Simulation summary

crystal	space group	system	functional	electronic permittivity, as AMSET was given it
AgCuZnSiTe4	I-4, no. 82	temperature: 900, bands: hse06, carriers: holes, doping: 19	perturbation theory (r2SCAN)	10.0
YAuTe2	P3m1	temperature: 900, bands: hse06, carriers: holes, doping: 19	perturbation theory (r2SCAN)	12.9
MgSb	Pbca, no. 61	temperature: 300, bands: hse06, carriers: electrons, doping: 19	perturbation theory (r2SCAN)	12.4
orthorhombic Bi2MoO6	-	temperature: 900, bands: hse06, carriers: electrons, doping: 19	perturbation theory (r2SCAN)	5.8
AgAu2NbTe4	P-42m, no. 111	temperature: 900, bands: hse06, carriers: electrons, doping: 19	perturbation theory (r2SCAN)	9.1
SiC (carborundum)	R-3m, no. 166	temperature: 900, bands: hse06, carriers: holes, doping: 19	perturbation theory (r2SCAN)	7.2
ordered Sn0.75Ge0.25Te	R3m, no. 160	temperature: 600, bands: hse06, carriers: electrons, doping: 19	perturbation theory (r2SCAN)	35.5
AlSiP3	Pnma, no. 62	temperature: 600, bands: hse06, carriers: electrons, doping: 19	perturbation theory (r2SCAN)	12.0
BiGaGe2Te6	R3, no. 146	temperature: 600, bands: hse06, carriers: holes, doping: 19	perturbation theory (r2SCAN)	15.6
BiGeTe3	P-31m, no. 162	temperature: 900, bands: hse06, carriers: holes, doping: 19	perturbation theory (r2SCAN)	14.8
HgAl2GeAs4	I-42m, no. 121	temperature: 600, bands: hse06, carriers: electrons, doping: 19	perturbation theory (r2SCAN)	12.1
Th3P4-type Th3As4	-	temperature: 600, bands: hse06, carriers: electrons, doping: 19	perturbation theory (r2SCAN)	19.8
perovskite barium zirconium trisulfide	-	-	perturbation theory (r2SCAN)	8.3
Ag2MgSiSe4	I-42m, no. 121	-	perturbation theory (r2SCAN)	6.3
stannite-type Cu2HgSiTe4	-	temperature: 600, bands: hse06, carriers: holes, doping: 19	perturbation theory (r2SCAN)	13.9
BiS2 (bismuth disulfide)	C2/m, no. 12	-	perturbation theory (r2SCAN)	11.9